We ran HSE06 on r2SCAN geometries on a Ga atom (bonded to 4 O; 2.47 Å from the defect) at interstitial H (charge +1; as a hydroxyl; nearest metals In at 2.5 Å, Ga at 2.5 Å, Zn at 2.5 Å, In at 2.5 Å and In at 3.0 Å) in amorphous InGaZnO4 (a-InGaZnO4) (remark: such values missed their lab check; a learned potential made the glass) and found that its ⁷¹Ga quadrupolar coupling constant C_Q is 28.0 MHz.